Computed values

clean Mo(110) surface, loss peak (mostly the C-H stretch of CH3 bonded to C; the lower in wavenumber of 2 such) in the infrared difference spectrum (after less before, reacting groups only, field normal to the surface, 20 cm-1 line width) of the step Et* → CH2=CH2* + H* (earlier: Et is adsorbed alone), 1.1 nm² cell / r2SCAN+rVV10 (remark: not checked against measurements; the product may have lower forms) / loss of infrared intensity per cell, expressed as that of a single line of equal height: 10 km/mol
alpha-cristobalite SiO2 (101) surface carrying 4.9 × 10¹⁴ single silanols/cm², loss peak (mostly the O-H stretch of weakly hydrogen-bonded OH bonded to Si; the higher in wavenumber of 2 such) in the infrared difference spectrum (after less before, reacting groups only, field normal to the surface, 20 cm-1 line width) of the step O-H* + HfCp2Cl2 → O-Hf(C5H5)2Cl* + HCl, 1.6 nm² cell / r2SCAN+rVV10 (remark: not checked against measurements; the product may have lower forms) / loss of infrared intensity per cell, expressed as that of a single line of equal height: 10 km/mol